Calculated properties

At the DFT (r2SCAN) level, the (20-1) surface of Ag2Al2SeS3 (C2) (ending in S over Al, from the bulk band edges) shows an electron affinity of 4.06 eV. At the hybrid DFT (HSE06) level, the (01-12) Co2Sn3Te3 surface (R-3, No. 148) (top layer 2 Sn, then 2 Te, from the bulk band edges) shows an electron affinity of 3.75 eV. At the hybrid DFT (HSE06) level, the (0001) O16Sr2Zr7 surface (R-3, No. 148) (top layer 3 O, then 3 Zr, from the bulk band edges) shows an electron affinity of 1.82 eV. At the hybrid DFT (HSE06) level, the (11-20) β-silicon nitride surface (top layer half a plane of N, then Si, from the bulk band edges) shows an electron affinity of 0.87 eV. As measured, Si3N4 (amorphous) has an electron affinity of 2.1 eV. According to r2SCAN+rVV10, the (110) Cd4SSeTe2 surface (I-42m, No. 121) (top layer Cd2SeS, then Cd2Te2, from the bulk band edges) has an electron affinity of 4.67 eV. According to r2SCAN+rVV10, the (10-1) Ca2SnSrTe4 surface (P2/m, No. 10) (top layer CaSnTe2, then SrCaTe2, from the bulk band edges) has an electron affinity of 3.13 eV. At the hybrid DFT (HSE06) level, the (111) antifluorite potassium hexachloroplatinate surface (top layer KCl3, then Pt, from the bulk band edges) shows an electron affinity of 4.65 eV. According to hybrid DFT (HSE06), the (111) GdLa7O12 surface (I2_12_12_1, No. 24) (top layer 3 O, then 3 O and 3 O, from the bulk band edges) has an electron affinity of 1.05 eV. According to hybrid DFT (HSE06), the (001) GeIn2S4 surface (Pnma, No. 62) (top layer S, then S, from the bulk band edges) has an electron affinity of 4.84 eV. At the r2SCAN+U level, the (110) surface of La3CoO6 (Cmc21) (ending in O over La, O and Co, from the bulk band edges) shows an electron affinity of 2.54 eV. According to DFT (r2SCAN), the (110) surface of Ba2CaMoO6 (Fm-3m) (ending in 2 O over Ba2CaMoO2, from the bulk band edges) has an electron affinity of 3.12 eV. At the hybrid DFT (HSE06) level, the (100) surface of Ruddlesden-Popper Ba2SnO4 (I4/mmm) (ending in Ba2SnO4 over Ba2SnO4, from the bulk band edges) shows an electron affinity of 0.91 eV.